Computed values

DFT-HSE06 predicts that BaCoH6Na [F-43m] has a volume of 12 Å³/atom.